DFT results

Compound	Symmetry	Method	N(E<sub>F</sub>) [per eV per atom]
NiRh<sub>2</sub>Al<sub>3</sub>	P4/mmm, no. 123	r2SCAN meta-GGA	0.43
YSc<sub>5</sub>Mg<sub>4</sub>	P4/mmm, no. 123	r2SCAN meta-GGA	0.96
Co<sub>5</sub>Al<sub>3</sub>	Cmmm, no. 65	r2SCAN meta-GGA	0.21
Ti<sub>2</sub>Pd<sub>9</sub>Ge	P4/mmm, no. 123	r2SCAN meta-GGA	0.17
Hf<sub>2</sub>IrPd	Cmcm, no. 63	r2SCAN meta-GGA	0.56
NiRuIr	Imm2	r2SCAN meta-GGA	0.86
PrCd<sub>2</sub>	P6/mmm, no. 191	r2SCAN meta-GGA	0.79
Pb2OsO6	P21/c	r2SCAN meta-GGA	0.008
Ti<sub>3</sub>Ir<sub>2</sub>CuGaAl<sub>2</sub>	Amm2, no. 38	r2SCAN meta-GGA	0.27
Ta14WSn	Cmmm	r2SCAN meta-GGA	1.06
MgCo<sub>2</sub>Ga	P4/mmm, no. 123	r2SCAN meta-GGA	0.45
Tc<sub>2</sub>O<sub>5</sub>	C2/c, no. 15	r2SCAN meta-GGA	0.50